| crystal | symmetry | theory | computed Eg^dir [eV] |
|---|---|---|---|
| ordered SrS0.25Se0.75 | P4/mmm | DFT-LDA | 1.908 |
| In2BAs2Sb | Imm2 | evGW@r²SCAN | 0.743 |